Simulation summary

the gas-phase reaction CoCp2 + Si(OCH3)(OSiH3)3 → Co(CH3O)Cp + Si(OSiH3)3(cyclo[CHCHCHCHCH]), second reactant: a molecular model of a methoxy group; surface modeled: silica; ωB97M-V//ωB97X-D3(BJ) (remark: not checked against measurements; another of the model's groups binds in the highest saddle, which may lie too low; spin-contaminated); H(TS) − H(separated reactants) at 298 K, doublet path, step 1 of 2: 140.1 kJ/mol
amorphous SiO2 with an OH coverage of 4.1 nm⁻², etch step (*O)SiF3 + HF(g) → *OH + SiF4(g) (HF breaking the last Si-O back bond; once the site has reacted with 2 HF), Si site with initial d(Si–F) = 1.56, 1.57, 1.57 Å and d(Si–O) = 1.60 Å, 1.45 nm² supercell; rev-vdW-DF2//r2SCAN+rVV10 (remark: not checked against measurements; one patch of a glass that a learned potential made; one site of one small amorphous model; the surface is metastable, as it has a lower form); energy of adsorption before the reaction step (negative if bound): -0.58 eV
near-interface V_Si in a SiO2/Si0.75Ge0.25(110) stack (Si0.75Ge0.25 strained to Si), distance into Si0.75Ge0.25 from interface 1: 8.7 Å, first coordination shell of 3 Ge and 1 Si; HISS (remark: one site in one model; the same calculation in HSE06 missed its lab check); 0/-1 trap level above the Si0.75Ge0.25 valence band edge: 0.79 eV
initially bare tetragonal SrTiO3(001), TiO2-ended, after replacing 9.9 O per nm² by S, A = 1.21 nm² per surface cell; r2SCAN+rVV10 (remark: a rebuilt layer, which a real surface needn't reach; from a provisional projection); mean ICOHP of the intact Ti–O back bonds before modification, for surface Ti bonded to 1 S of the added atoms: -4.53 eV; ⟨ICOHP⟩ of intact Ti–O backbonds, after modification, surface Ti with 1 added S: -4.58 eV
a-InGaZnO (In:Ga:Zn = 1:1:4), Zn atom (bonded to 4 O; 3.90 Å from the defect) at an O vacancy holding one H (charge +1; as H on metal; the missing O was bonded to 2 Ga and 2 Zn; nearest metals Ga at 1.8 Å, Ga at 1.9 Å, Zn at 2.5 Å, Zn at 2.7 Å and Zn at 3.3 Å); HSE06 on r2SCAN geometries (remark: such values missed their lab check; a learned potential made the glass; includes a lasting rearrangement of the glass); ⁶⁷Zn NQCC (C_Q): -11.1 MHz
homogeneous gas-phase protolytic reaction between SiBr3OCH3 and CH3OH producing SiBr2(OCH3)2 and HBr; transition-state theory with Eckart tunneling on ωB97M-V//ωB97X-D3(BJ) (remark: this method missed its lab check on rates); common logarithm of the limiting high-pressure reaction probability per collision at 100 °C: -13.1; common logarithm of the limiting high-pressure reaction probability per collision at 200 °C: -11.6; common logarithm of the limiting high-pressure reaction probability per collision at 300 °C: -10.6; common logarithm of the limiting high-pressure reaction probability per collision at 400 °C: -9.9
reaction Ru(C6H6)(chd)* → Ru(cyclo[CH2CHCHCHCHCH])(C6H6)* + H* on Ru(10-15) precovered with 1.2 chd per nm², 1.69 nm² cell, chd: 1,3-cyclohexadiene; optB88-vdW//rev-vdW-DF2 (remark: the same calculation in rev-vdW-DF2 missed its lab check on clean surfaces' barriers; DFT didn't follow the whole path; the clean surface's value is doubtful); transition-state destabilisation relative to the clean surface, both energies referenced to the gas (positive = less stable): 0.63 eV
SnF4 surface with (001) orientation, ligand transfer F* + BCl3 → Cl* + BFCl2, which hands Cl to a top Sn atom (originally bonded to 6 F; already with 2 Cl in place of as many F), A = 1.65 nm² per surface cell; rev-vdW-DF2//r2SCAN+rVV10 (remark: not checked against measurements; a state may be metastable); energy of the separated products relative to the separated reactants, in the most stable surface configuration found: -0.42 eV